formula  case  method  remark  energy of the transition state relative to the gas-phase reactant [eV]
reaction Ru(PhEt)(chd)* → Ru(chd)* + PhEt* on Ru(10-15) precovered with 5.9 CO per nm²  1.69 nm² cell, PhEt: ethylbenzene, chd: 1,3-cyclohexadiene  optB88-vdW//rev-vdW-DF2  the same calculation in rev-vdW-DF2 missed its lab check on clean surfaces' barriers  -4.23
elementary step NH₃* → NH₂* + H* over Mo(321) in the presence of 1.2 adsorbed PhEt molecules per nm²  1.67 nm² cell, PhEt: ethylbenzene  rev-vdW-DF2  this method missed its lab check on clean surfaces' barriers; any barrier to entering the layer is left out  -0.45